## AsH3 adsorbed on bare C54-TiSi2(001), coverage 0.64 per nm², intact
r²SCAN+rVV10 results
remark: the thin slab distorts; the surface is metastable, as it has a lower form; at best metastable, as a reacted form is lower in r2SCAN+rVV10
closest bonding distance of adsorbate As to surface Ti: 2.68 Å
largest change in As-H bond length on adsorption: -0.008 Å